At the LDA level, the AlScN$_{2}$ (110) surface (#123) (8.5 Å film) shows a theoretical E$_{g}$ (direct) of 1.216 eV.

According to PET-MAD-S 1.6 (machine-learned potential), PbSc$_{3}$ (#139) has an atomic volume of 24 Å^3/atom.

At the PBEsol level, substitutional N on the S site (N$_\text{S}$) in rock-salt strontium sulfide (1 in 27) shows an energy of substitution of 5.0 eV.

According to MS2, the (010) surface of ZrHfO4 (P21/m) (3.4 Å film) (remark: doubtful: it includes the strain energy of another functional's geometry) has a surface energy γ of 1.1 J m⁻².

According to r2SCAN+D3(BJ), a neutral Se vacancy (site 2 of 3) in NbMoSe3Te (P3m1) (24-atom cell, from the pure elements) has an E$_{form}$ of 2.6 eV.

At the PBE0@PBE level, the GaAl$_{3}$P$_{4}$ (010) surface (#8) (3.9 Å film) shows an electron affinity of 3.2 eV.

At the PBEsol level, W$_{2}$Hf$_{2}$N$_{5}$ (#12) shows an E$_{f}$ of -1.1 eV per atom.

According to HSE06, a 2D sheet of GeC (germanium carbide) (#194) (1 layer) has a theoretical energy band gap of 2.9 eV.

According to RPBE+D3, ZnMgCl$_{4}$ (#10) has a theoretical E$_{g}$ (direct) of 4.647 eV.

According to PBE, a neutral Sc vacancy in ScTaB4 (Pmmm) (under -1.5% of biaxial strain in the (001) plane ({10-10} on the underlying hexagonal axes), 24-atom cell) has an electronic density of states near the Fermi level (within about 0.4 eV) of 0.167 states/eV per atom.

According to PBEsol, the V$_{2}$Nb$_{5}$ (100) surface (#12) (4.6 Å film) has a surface energy γ of 2.5 J m⁻².

According to AM05, the TiZrSi$_{2}$ (100) surface (#31) (7.5 Å film) has an electronic density of states near the Fermi level (within about 0.2 eV) of 0.579 states/eV per atom.

At the WC level, a neutral missing Nb atom (v$_\text{Nb}$) (next to 2 C and 4 N) in Nb$_{2}$Ti$_{3}$CN$_{4}$ (#8) (30-atom cell, from the pure elements) (remark: doubtful: it includes the strain energy of another functional's geometry) shows an E$_{form}$ of 2.9 eV.

At the MACE-MPA-0+D3(BJ) (machine-learned potential) level, neutral H at an interstitial site (H$_\text{i}$) in willemite-II silicon nitride (#220) (28-atom cell, N-rich) shows an E$_{form}$ of 0.2 eV.

According to HSEsol, the (010) surface of Hg2ZnTe3 (Imm2) (20.6 Å film) has an electron affinity of 4.7 eV.

At the PBE level, the NiTiSi$_{4}$ (11$\bar{2}$0) surface (#166) (5.5 Å film) shows a work function of 4.7 eV.

According to PBE0, Zn$_{2}$SSe (#156) has a theoretical maximum gap around the Fermi energy of 3.386 eV and a theoretical E$_{LUMO}$ − E$_{HOMO}$ of 3.386 eV.

According to MACE-MPA-0+D3(BJ) (machine-learned potential), the InScO$_{3}$ (0001) surface (#148) (19.2 Å film) has a surface energy γ of 1.7 J m⁻².

As measured, LaAlO3 (Pm-3m) has a = 3.807 Å (cubic). As measured, LaAlO3 (perovskite, R-3c) has a density of 6.532 g/cm³ (from unit-cell volume). According to r2SCAN, cubic lanthanum aluminate has an a-axis length of 3.784 Å, a volumetric mass density of 6.556 g/cc, an average distance from each atom to its closest neighbor of 2.049 Å and an Al–neighbour distance averaged over the 6 closest atoms of 1.892 Å.

According to GFN1-xTB (tight binding), Ga$_{4}$CdZnO$_{8}$ (#216) has a K$_{0}$ of 87 GPa.

According to PBE, Ru on a lattice site (Ru$_\text{Mo}$) in Mo (molybdenum) (1 in 32) has an electronic density of states near the Fermi level (within about 0.4 eV) of 0.724 states/eV per atom.

In experiments on RuO2 (P42/mnm), the work function is 5 eV. According to r2SCAN, the (001) surface of RuO2 (P42/mnm) (15.5 Å film) has a work function of 4.4 eV.

According to PW91, the (111) surface of Au3Cd (Pm-3m) (7.3 Å film) (remark: doubtful) has an electronic density of states near the Fermi level (within about 0.2 eV) of 0.230 states/eV per atom.

According to r2SCAN, Mg$_{6}$Sb$_{3}$As (#166) (remark: doubtful: the cell and its end members may not have kept one structure) has an energy relative to the composition-weighted average of Mg$_{3}$As$_{2}$ and Mg$_{3}$Sb$_{2}$ in their Pn$\bar{3}$m forms of 5.665 meV per atom.

According to HSE06@PBE, the (11$\bar{2}$0) face of LiAlS$_{2}$ (lithium aluminum disulfide) (#156) (5.6 Å film) has a theoretical energy band gap of 4.0 eV.

According to PBE, Cd2Hg2SSe2Te (Pm, No. 6) has an energy relative to the composition-weighted average of CdHgSSe and CdHgTeSe in their R3m forms of 9.473 meV per atom.

At the PBE level, LaSi$_{2}$TaO$_{8}$ (#119) (remark: doubtful) shows a CBM effective mass of 2.37 m_0.

At the MACE-MPA-0 (machine-learned potential) level, the (110) surface of half-Heusler NbRuSb (F-43m) (10.9 Å film) shows a surface energy γ of 1.7 J m⁻².

According to r2SCANh, Ga$_{3}$Al$_{3}$As$_{4}$Sb$_{2}$ (#8) has a theoretical energy band gap of 1.6 eV.

At the PBEsol level, the hexagonal-diamond germanium (10$\bar{1}$1) surface (10.7 Å film, hydrogen-capped) shows an electron affinity of 3.7 eV.

According to rSCAN, RuHfSr$_{2}$O$_{6}$ (#87) (remark: doubtful: it includes the strain energy of another functional's geometry) has an E$_{f}$ of -2.9 eV per atom.

According to PBE0@PBE, CdSbS2Cl (Pnma) has a theoretical energy band gap of 3.1 eV.